Computed values

cleavage of the In–O bond by aqueous Cl⁻ in the In(OH)₂(H₂O)-OIn(OH)₂(H₂O) cluster model of In₂O₃, explicit solvation by 3 further H2O, 1 mol dm⁻³ etchant, mechanism in which the metal first coordinates the new ligand by r2SCAN-D4/SMD//B3LYP-D4 (remark: this method missed its lab check; the change with temperature is unreliable; the metal has fewer neighbors than in many solids, so may react far more easily than its film; the metal may hold too few waters; ωB97M-V's barriers on metals are below measured ones; forms with a further bridge, which can be much lower, were left out) => log10(k_Eyring/s⁻¹) per bond at 80 °C with 1 mol/L etchant 5.8
aqueous cleavage of the Si-O bond of Si(OSiH3)2(OH)-OSiH3 (a cluster model of SiO2) by water (helped by NH4⁺), microsolvated by 3 extra waters, 1 mol/L etchant, associative route by ωB97M-V/C-PCM//B3LYP-D4 (remark: this method missed its lab check; the change with temperature is unreliable) => log10(k_Eyring/s⁻¹) per bond at 80 °C with 1 mol/L etchant -4.0